According to PBEsol, a sheet of Ga6Te3SeS2 (remark: doubtful: the cell and its end members may not have kept one structure) has a mixing enthalpy ΔH_mix with respect to Ga2TeSe and Ga2TeS in the same 2D structure of -1.612 meV/atom. At the PBE+D3(BJ) level, an ultrathin sheet of ordered AlSe0.5S0.5 (space group P6_3mc) (1 layer) shows a hole eff. mass (directional harmonic avg.) of 2.443 mₑ. At the HSE06+D3(BJ) level, Ag on the Zn site (Ag_Zn) in ordered Mg0.75Zn0.25S (space group Pm-3m) (1 in 4) (remark: doubtful) shows a total spin moment per cell of 0.000 μB and a largest single-site spin moment (m_max) of 0.000 μB. At the PBE level, the (110) SnPbTe2 surface (space group P4/mmm) (16.2 Å film) shows an average nearest-neighbor distance of 3.144 Å, a slab thickness d between the centres of the outermost atoms of 13.15 Å and a shortest interatomic distance of 3.055 Å. At the PBEsol level, the (11-20) CuPt-ordered Ga0.5Al0.5As surface (8.0 Å film) shows a VBM depth below vacuum of 5.20 eV. According to MACE-MPA-0 (machine-learned potential), ordered Al0.375In0.125Ga0.5Sb (space group P1) has a bulk modulus of 49 GPa. At the RPBE level, a neutral missing Si atom (v_Si) in ordered Sn0.5Si0.125Ge0.375 (space group P3m1) (32-atom cell) shows an electronic DOS in a window of about ±0.4 eV centered on the Fermi energy of 0.249 states/eV per atom. According to PBE, the (001) surface of Cu2Sb (space group P4/nmm) (18.4 Å film) (remark: doubtful) has a specific surface energy of 0.46 J/m2. According to r2SCAN, zirconium carbosulfide MAX phase has an electronic DOS in a window of about ±0.4 eV centered on the Fermi energy of 0.230 states/eV per atom. At the PBE level, RuIr (space group P4/mmm) shows an electronic DOS in a window of about ±0.2 eV centered on the Fermi energy of 0.893 states/eV per atom and an average v_F of 7.064 10⁵ m/s. At the r2SCAN+D3(BJ) level, neutral interstitial S (S_i) in ordered Sb2S1.5Se1.5 (space group Pm) (40-atom cell) shows a largest atomic shift in the host crystal of 0.942 Å. According to r2SCAN, Ru3Rh (space group Pm-3m) has a formation enthalpy of 0.08 eV atom⁻¹. At the PBEsol level, the (100) Li2KPS4 surface (space group I-42m) (9.8 Å film) shows a calculated smallest direct gap of 2.562 eV. According to PBEsol, the (11-20) surface of Si3C (space group P3m1) (6.7 Å film) has an electron affinity (EA) of 4.59 eV. At the LDA level, TiVO4 (space group Cmmm) shows an electronic DOS in a window of about ±0.2 eV centered on the Fermi energy of 0.494 states/eV per atom, a spin polarization near the Fermi level of 97.70 % and a largest single-site spin moment (m_max) of 1.026 μB. At the EAM (force field) level, B2 CoAl (space group Pm-3m) shows a bulk modulus of 131 GPa. When it is measured, the bulk modulus is 162 GPa (CsCl type).